We ran r2SCAN-D4//ωB97X-D3(BJ) on the gas-phase dissociative electron attachment e⁻ + WCp(CO)2 → WCp(CO)⁻ + CO (remark: not checked against measurements; a ground state's spin is unsure) and found that its minimum energy thermochemically required for the reaction at 0 K is 1.56 eV.

When the etch step (*N)2(*NH)Si(NH2) + HF(g) → (*N)(*NH)SiF(NH2) + *NH (HF breaking the Si-N back bond (to *N)) on β-Si3N4(0001) passivated by 6.0 NH2 and 6.0 NH per nm² (1.50 nm² cell) is calculated with r2SCAN+rVV10 (remark: this method missed its lab check on barriers; a higher saddle may lie on the way), the intrinsic activation energy (relative to the adsorbed reactant) is 1.88 eV and the transition state energy with respect to the separated reactants is 1.09 eV.

When dimethylbis(methylcyclopentadienyl)hafnium adsorbed on methylated a-SiO2 (SiOCH model) with 2.8 Si-CH3 and 1.4 OH per nm² (1.45 nm² cell, gas at 10 Pa) is calculated with transition-state theory on HSE06-D3(BJ)//r2SCAN+rVV10 (remark: not checked against measurements; one patch of a glass that a learned potential made; the slab may have a lower form), the log10(θ) at adsorption-desorption equilibrium for the intact molecule, 250 °C, reactions ignored is -5.6.

We ran r2SCAN+rVV10 on a short-circuited metal-insulator-metal stack (metal: Ir(111), insulator: wurtzite GaN(0001)) (8 cation planes thick, fcc Ir strained to fit the film, abrupt single-domain model, planes counted from the interface that the polarization points away from) (remark: not checked against measurements) and found that its DOS at the Fermi level in cation layer 7 is 0.019 per eV per cation and its DOS at the Fermi level in cation layer 8 is 0.048 per eV per cation.